Calculated properties

Ca₂Ti₃O₈ (C2/m) | r²SCAN | specific heat at constant volume at 298 K 0.695 J/g·K
Bi₂MgPdO₆ (P2₁/c) | r²SCAN | specific heat at constant volume at 298 K 0.312 J/g·K
Ba₂ZnBiP (P2₁/m) | r²SCAN+rVV10 | specific heat at constant volume at 298 K 0.207 J/g·K
Rb2Li2SiO4 (P-1) | r²SCAN | specific heat at constant volume at 298 K 0.599 J/g·K
Li₂CeP₂ (P3̄m1) | r²SCAN | specific heat at constant volume at 298 K 0.509 J/g·K
Mg₂HfZrN₄ (P2/m) | r²SCAN | specific heat at constant volume at 298 K 0.405 J/g·K
YMnTeO₆ (C2/c) | r²SCAN+U | specific heat at constant volume at 298 K 0.453 J/g·K
Mg₃Hf₂ZrN₆ (C2/m) | r²SCAN | specific heat at constant volume at 298 K 0.376 J/g·K
Mg2TiSiN4 (Pmn21) | r²SCAN | specific heat at constant volume at 298 K 0.722 J/g·K
CrVMoO7 (P-1) | r²SCAN+U | specific heat at constant volume at 298 K 0.574 J/g·K
scandium iodide (R3̄) | r²SCAN+rVV10 | specific heat at constant volume at 298 K 0.227 J/g·K
MgP2 (Cmce) | r²SCAN | specific heat at constant volume at 298 K 0.753 J/g·K
chalcopyrite copper gallium diselenide | r²SCAN | specific heat at constant volume at 298 K 0.324 J/g·K
beta-BaV₂(P₂O₇)₂ | r²SCAN+U | specific heat at constant volume at 298 K 0.572 J/g·K
ScIn₂CrO₆ (R3) | r²SCAN+U | specific heat at constant volume at 298 K 0.454 J/g·K
β-thulium disilicate | r²SCAN | specific heat at constant volume at 298 K 0.370 J/g·K